- La5PdGe2 [Pbam, orthorhombic]: r²SCAN plasma frequency 1.58 eV, rms Fermi velocity 2.19 ×10⁵ m/s, resistivity times mean free path 46.3 ×10⁻¹⁶ Ω m², lowest plasma frequency 1.16 eV, highest plasma frequency 2.13 eV, resistivity times mean free path along best axis 26.8 ×10⁻¹⁶ Ω m²
- K3Bi3NpS8 [R-3m, rhombohedral], 237Np Mössbauer spectrum: r2SCAN+rVV10 isomer shift against NpAl2 (Np) -6 mm/s
- RbAg3ZrSe4 [P-43m, cubic]: r2SCAN+rVV10 mean Bader basin volume (Rb) 30.1 Å³, mean Bader basin volume (Ag) 26.7 Å³, mean Bader basin volume (Zr) 14.8 Å³, mean Bader basin volume (Se) 37.1 Å³
- SrBi5O9 [P1, triclinic]: r2SCAN+rVV10 elastic constant (C11) 79.2 GPa, elastic constant (C12) 54.1 GPa, elastic constant (C13) 42.8 GPa, elastic constant (C22) 116 GPa, elastic constant (C23) 21.5 GPa, elastic constant (C33) 85.7 GPa